First-principles data

formula & space group & functional & calculated band gap [eV] \\
\hline
trigonal Ba5 F2 O4 & P$\bar{3}$m1 & hybrid DFT (HSE06) & 3.8 \\